hexagonal wurtzite Al0.67Sc0.33N(0001) slab between the Ti-terminated (111) surfaces of two TiN electrodes shorted together, 8 cation planes thick, ordered alloy with zigzag chains of the rarer cation, rock-salt TiN strained to fit the film, abrupt single-domain model, polarized from bottom to top, with one N vacancy in the outermost layer at the bottom interface, one per 55 Å², neutral cell by PBEsol with a finer k-mesh on r2SCAN+rVV10 geometries (remark: not checked against measurements; the electrode is strained by up to 5.6%) → uncorrected vacancy formation energy referenced to N2 at 0 K 3.08 eV
wurtzite Al0.67Sc0.33N(0001) film sandwiched between two Pt(111) electrodes under short-circuit boundary conditions, 8 cation planes thick, ordered alloy with zigzag chains of the rarer cation, fcc Pt strained to fit the film, abrupt single-domain model, polarized from bottom to top, with one N vacancy in the layer of cation plane 7 from the bottom, one per 55 Å², neutral cell by PBEsol with a finer k-mesh on r2SCAN+rVV10 geometries (remark: not checked against measurements) → uncorrected vacancy formation energy referenced to N2 at 0 K 3.38 eV